Calculated properties

When a neutral Zn antisite on the Cd site (site 1 of 2) in Cd<sub>4</sub>ZnTe<sub>5</sub> in I-4m2 (30-atom cell) is calculated with DFT-r2SCAN, the calculated widest gap near the Fermi level is 1.196 eV and the calculated gap between filled and empty levels is 1.196 eV. As measured, Cd0.8Zn0.2Te (alloy, F-43m) has an optical gap of 1.57 eV (300 K, transmission cut-on energy, optical transmission). We ran PBE0 on a C dopant on a N site in H<sub>6</sub>PNO<sub>4</sub> in I-42d (1 in 4) (remark: doubtful: the run may have ended in a false, metastable or unconverged electronic or spin state) and found that its calculated widest gap near the Fermi level is 6.307 eV and its calculated gap between filled and empty levels is 0.000 eV. When undoped H6PNO4 (I-42d) is measured, the optical gap is 6.8 eV (approximate one-photon absorption edge). When zircon (ZrSiO<sub>4</sub>) is calculated with DFT-HSE06, the calculated widest gap near the Fermi level is 6.468 eV and the calculated gap between filled and empty levels is 6.468 eV. As measured, ZrSiO4 (I41/amd) has a band gap of 6.5 eV (body-centred tetragonal, approximate experimental value). We ran DFT-HSE06 on a neutral native Sn interstitial in SnZnO<sub>2</sub> in Pm (32-atom cell) and found that its calculated widest gap near the Fermi level is 0.973 eV and its calculated gap between filled and empty levels is 0.973 eV.